According to r2SCAN+rVV10 on r2SCAN geometries, one impact of a neutral 25 eV Ar atom on hydrogen-terminated silicon (110) surface with one H on each topmost atom (incident along the surface normal, aim point 0.1 Å from the topmost Si, trajectory 0.91 Å from H (1.2 Å above the top) and 0.10 Å from a top Si, T = 0 K) (remark: not checked against measurements; one trajectory, not a mean) has a reaction energy for initial slab + free projectile → relaxed slab + outgoing species at rest of 4.58 eV.